DFT results

Formula & Space group & Theory & Remark & E_mix (ref. Pb4S2SeTe and Mg4S2SeTe, both P4mm) [meV/atom] \\
\hline
Mg7PbS4Se2Te2 & I4mm & hybrid DFT (HSE06) & doubtful: it includes the strain energy of another functional's geometry & 52.29 \\
Mg5Pb3S4Se2Te2 & I4mm & DFT (r2SCAN) & doubtful: the cell and its end members may not have kept one structure & 128.5 \\